hexagonal Hf4Al3 (P6/mmm, #191) (r²SCAN geometry) was studied in r²SCAN, where its areal ballistic conductance for transport normal to the (0001) plane equals 0.460 ×10¹⁵ S/m², its areal ballistic conductance for transport normal to the (10-10) plane equals 0.230 ×10¹⁵ S/m², its areal ballistic conductance for transport normal to the (11-20) plane equals 0.235 ×10¹⁵ S/m² and its areal ballistic conductance for transport normal to the (10-11) plane equals 0.381 ×10¹⁵ S/m².
Al/Sc-terminated Al3Sc(111) with one Al atom 2.5 Å below the surface replaced by Cl was studied in r²SCAN+rVV10 on rescaled rev-vdW-DF2 geometries (remark: the same calculation in rev-vdW-DF2 missed its lab check on pure metals), where its substitution energy ΔE_sub (Cl source: HCl gas minus 0.5 H2, Al sink: solid Al) equals 1.42 eV and its ΔE_seg (this site minus the equivalent site at 4.9 Å depth) equals -0.43 eV.
Within PBEsol on HSE06 geometries, a La_Zr center in monoclinic zirconia (charge +1, spin 1, about C1 symmetry, nucleus: Zr with 7 O at 2.01 to 2.35 Å, 2.13 Å from the atom with the most spin) (remark: a lower, rearranged state exists; the isotropic part is numerically unsure by about 3 MHz; the isotropic part lacks core polarization) is found to have a ⁹¹Zr isotropic hyperfine coupling constant of 5.22 MHz.
Within r²SCAN+rVV10, the surface of amorphous InGaZnO4, initially clean, on which O atoms at an areal density of 6.0 nm⁻² have each been replaced with 2 Br (surface unit cell of 1.16 nm²) (remark: a rebuilt layer, which a real surface needn't reach; one patch of a glass that a learned potential made) is found to have an initial-state mean Bader charge of the surface indium atoms that go on to bond 1 added Br of 1.92 e, an avg. Bader partial charge, surface In carrying 1 added Br, after modification of 1.84 e, a mean interatomic distance, prior to modification, along the In–O back bonds that stay intact, for surface In binding 1 added Br of 2.130 Å and a mean bond distance from surface In carrying 1 added Br to its back-bonded O neighbours, intact bonds, after modification of 2.114 Å.
solid CH3GeNO (SMILES O=C=[N][GeH3]) (molecular solid, space group: Pnma, formula units per primitive cell: 4) was studied in rev-vdW-DF2 (remark: this method missed its lab check on differences between like compounds; probably too high, as the crystal has no thermal expansion or disorder), where its ΔS_sub(298 K, 1 bar) equals 176 J/(mol K).
Within r²SCAN, a Zn atom (bonded to 4 O; to 5 O without the defect; 3.12 Å from the defect) at an O vacancy holding one H (charge -1; as H on metal; the missing O was bonded to 1 In, 1 Ga and 1 Zn; nearest metals Ga at 2.1 Å, Zn at 2.3 Å, Zn at 3.1 Å, In at 3.4 Å and Zn at 3.5 Å) in amorphous In-Ga-Zn oxide (In:Ga:Zn = 1:3:6) (remark: such values missed their lab check; a learned potential made the glass; it may ionize in a larger cell; metals trap two of the electrons, and in HSE06 such forms are almost never as stable as charge +1) is found to have a QCC C_Q for Zn-67 of 18.4 MHz and an asymmetry parameter of the nuclear quadrupole interaction of 0.30.
wurtzite-type Al0.67Sc0.33N substituted with zinc on 6.25% of the cation sites and compensating nitrogen vacancies on 2.08% of the nitrogen sites (fully relaxed, one Al29Sc16Zn3N47 SQS, uniform switching through the layered hexagonal (P6_3/mmc) structure) was studied in HSE06 on r²SCAN+rVV10 geometries, where its computed E_gap (at the transition state) equals 1.27 eV.
F_i defect in amorphous In-Ga-Zn oxide, cation ratio In:Ga:Zn = 10:1:1 (at a site where it rests at charge -1 as a fluoride ion, with F bonded to In at 2.24 Å, Zn at 2.40 Å, In at 2.51 Å, In at 2.64 Å, Fermi level at the conduction band minimum, against ½F2) was studied in HSE06 (relaxed in HSE06) (remark: a learned potential made the glass; not checked against measurements; one site in one model), where its defect formation energy, q = -1 equals -3.17 eV.
The etch step *Ga + *OH + HCl(g) → *Ga-Cl + H2O(g) (HCl turning OH into H2O) on GaN(10-10), with one OH on each top Ga and one H on each top N (0.99 nm² cell) was studied in transition-state theory on RPBE//r²SCAN+rVV10 (remark: not checked against measurements; a higher saddle may lie on the way; the products lie above the transition state; the saddle covers only a later part of the step), where its log10 of the forward rate per vacant site (s⁻¹) from the gas at a reactant partial pressure of 1 Torr and 600 °C equals 0.7 and its log10(k/s⁻¹) for barrier crossing from the start of the reaction path at 25 °C equals 6.8.
Within PBEsol with a finer k-mesh on r²SCAN+rVV10 geometries, a shorted capacitor of tetragonal (P4mm) PbTiO3 (001) between SrO-ended SrRuO3(001) electrodes (17 cation planes thick, ending in TiO2, at -3% biaxial strain, cubic perovskite SrRuO3 strained to fit the film, abrupt single-domain model) (remark: the same calculation in r2SCAN+rVV10 missed its lab check; sensitive to spin; carriers spilled into the film in r2SCAN+rVV10, so barriers and fields reflect a pinned band edge, not the interface; includes any change in the interface's bonding) is found to have an n-type Schottky barrier for P away from the electrode relative to P toward it of 2.25 eV.
Ge–Ge bond scission by H2F3⁻ in water for the germanium model cluster Ge(GeH3)(OH)2–GeH3 (3 extra explicit H2O, [etchant] = 1 M, associative pathway) was studied in LC-ωPBE-D3(BJ)/SMD//B3LYP-D4 (remark: this method missed its lab check; ωB97M-V's barriers for Ge and SiGe are far above those from measured etch rates), where its Gibbs energy of activation at 25 °C taken as the largest increase from the reactants or any preceding minimum equals 138.8 kJ mol⁻¹ and its lg(k/s⁻¹) per bond from Eyring theory at 25 °C and c(etchant) = 1 mol/L equals -11.5.
A recoiling Ge atom in Ge (Fd-3m) (bonded to 4 Ge, 144-atom cell at 0 K, kicked about 3° off [110], 37° from pointing at a bonded neighbour, on a line that passes 0.2 Å from the Ge atom 4.0 Å ahead, one trajectory after a recoil of 32.6 eV) was studied in RPBE on r²SCAN geometries (remark: not checked against measurements), where its stored energy of the relaxed damage equals 4.61 eV.
Within rev-vdW-DF2, SiSiSi adsorbed on the Ir(111) surface (remark: this method missed its lab check; an adsorbate's atoms are at most weakly bonded to each other; some starts fell apart, so it may be short-lived) is found to have a formation energy (reference species: SiH4(g), H2(g)) of -4.52 eV.
The reaction H* + H* → H2(g) (recombinative desorption) at the two atoms of one dimer (Si-H and Si-H) on H-covered Si(001)-2×1, with one As atom in the nearest like top site that isn't bonded to the site (no H on As, 2.36 nm² cell) was studied in rev-vdW-DF2//r²SCAN+rVV10 (remark: r2SCAN+rVV10 missed its lab check on barriers), where its forward reaction barrier, Ea,fwd equals 2.51 eV and its barrier for the back reaction of the adsorbed products equals 0.62 eV.
[In(H3SiO4)(H2O)5]²⁺(aq) (octahedral, singlet, ligand bound by 1 O, protonated at O ×3; ligand, in any protonation state: silicate) was studied in ωB97M-V/SMD//B3LYP-D4 with no outer waters, where its WBI between In and the ligand's donor O equals 0.49, its smallest In–O(water) Wiberg bond index (WBI) equals 0.30 and its WBI_max(In–OH₂) equals 0.32.
AlHCl adsorbed on the Ru(0001) surface was studied in rev-vdW-DF2 (remark: this method missed its lab check), where its ΔEf vs. Al(s) and HCl(g) equals -3.21 eV.
Within r²SCAN on HSE06 geometries, the F_i-H_i complex in α-quartz silica (charge +1, spin 1/2, about C1 symmetry, nucleus: O with 2 Si at 1.62 Å, 2.86 Å from the atom with the most spin) (remark: HSE06, which gave the structure, may spread the hole too far; in a test radical the isotropic part was over 25% off the all-electron value) is found to have an isotropic hyperfine interaction with the oxygen-17 nucleus of -5.95 MHz and an anisotropic ¹⁷O hyperfine coupling constant b (A∥ = a + 2b) of -3.57 MHz.
Within r²SCAN+rVV10, lone Sb atom on a substrate-free h-BN monolayer having a single vacancy at an B site (at the site where it adsorbs) (remark: this method missed its lab check) is found to have an atom-to-midplane distance of the sheet of 1.44 Å.
Vanadium substituting for aluminum in zinc-blende aluminum arsenide (neutral defect with 2 unpaired electrons) was studied in GGA-PBEsol, where its interatomic separation r(V-As) for the 4 As atoms closest to V equals 2.44 Å and its V–As bond-stretching force constant (4 nearest As neighbours) equals 6.9 eV/Å².
Within transition-state theory on r²SCAN+rVV10, the reaction Mo(NtBu)2(NMe2)2 → Mo(NtBu)2(NMe2)* + NMe2* (Mo(NtBu)2(NMe2)2 = bis(tert-butylimido)bis(dimethylamido)molybdenum) on Mo native oxide, modeled as a-MoO3 with 4.1 OH/nm² (surface cell area 1.46 nm², p = 10 Pa) (remark: this method missed its lab check on sticking probabilities; an electron probably moves on adsorption; from a constrained structure, not a true saddle; one patch of a glass that a learned potential made; the adsorbed molecule is an ion; the product can fall back, so it assumes a further step that takes 1 s; with estimated vibrations) is found to have a common logarithm of the net per-site reaction rate in s⁻¹ at 150 °C, competition from other reactions ignored of -2.1, a common logarithm of the net per-site reaction rate in s⁻¹ at 250 °C, competition from other reactions ignored of -3.4, a common logarithm of the net per-site reaction rate in s⁻¹ at 350 °C, competition from other reactions ignored of -6.0 and a common logarithm of the net per-site reaction rate in s⁻¹ at 450 °C, competition from other reactions ignored of -7.8.
Within r²SCAN, a C_i center in m-hafnium oxide (most stable geometry for each charge state) (remark: not checked against measurements) is found to have a lowest principal value of the force dipole tensor at defect charge q = +4, Fermi level at the top of the valence band (positive when it dilates the crystal) of -7.9 eV, an intermediate principal double-force moment of the defect (elastic dipole, positive = expansive), charge +4, Fermi level at the top of the valence band of 4.5 eV and a maximum principal elastic dipole, charge +4, EF − E_VBM = 0 (positive for expansion) of 22.5 eV.
Within r²SCAN on r²SCAN+rVV10 geometries, intact adsorbed O2 on bare CoSi2(111), ending in a Si-Co-Si trilayer (coverage 0.91 per nm²) (remark: at best metastable, as a reacted form is lower; a bond of the surface opens) is found to have a work function after adsorption of 5.63 eV.
Within r²SCAN, Al0.67Sc0.33N (wurtzite), Ca content 4.17% and Si content 4.17% of cation sites (fully relaxed, single Al28Sc16Si2Ca2N48 SQS) is found to have an open-circuit longitudinal sound velocity along the c axis of 8.72 km/s.
Within ωB97X-D3(BJ), the product adduct in the gas-phase ligand-exchange reaction of AlF3 with BCl3 to give AlClF2 and BCl2F (multiplicity: singlet) is found to have a boron–fluorine distance for the bond that the reaction forms of 1.32 Å and a B-F MBO (bond formed on reaction) of 1.29.